Calculated properties

RPBE on rescaled r2SCAN geometries predicts that interstitial sulfur in TaN [P-62m] (alternative low-energy site, S kicks out a host N atom and occupies its site, coordinated by 5 Ta and 3 N, 0.20 Å from the nearest ideal N position, with host N displaced off-lattice) (remark: not checked against measurements; the small cell strains the interstitial, raising its energy) has an energy relative to the most stable r2SCAN site (S with 5 Ta and 6 N neighbors, host N displaced off the lattice sites) excluding zero-point energy of 0.01 eV.